HSE06 gives cobalt on the nickel site in epsilon-FeSi-type nickel monosilicide (12.5% Co) a DOS within ~0.4 eV of EF of 0.206 states/eV per atom.
PBEsol gives a neutral missing molybdenum atom (next to 6 Nb and 2 Ta) in TaNb3Mo4 (space group Pmmm, #47) (32-atom cell) a DOS within ~0.4 eV of EF of 0.779 states/eV per atom.
SOGGA gives neutral titanium on the tungsten site (next to 2 Ti and 6 W) in Ti3W5 (space group C2/m, #12) (24-atom cell) a DOS within ~0.4 eV of EF of 1.054 states/eV per atom.
HSE06 gives a neutral Zn vacancy in Ni6Zn2C (space group Fm-3m) (36-atom cell) a DOS within ~0.4 eV of EF of 0.280 states/eV per atom.